First-principles data

Task: estimate the r²SCAN on r²SCAN+rVV10 geometries result for an N atom (bonded to 2 C, and to Ge of the surface) of intact adsorbed pyridine on Cl-terminated Si₀.₅Ge₀.₅(100)-(2×1) (one Cl per dimer atom) (adsorption density 0.82 nm⁻²) (remark: one random arrangement of the alloy; a bond of the surface opens; less sure, as electrons probably drifted into a level that the hole pulls down).
Answer: Bader charge on core-ionised N, counting the hole's positive charge -1.25 e and increase in the adsorbate's Bader electron population with the core hole (an overestimate of the charge transfer) 0.36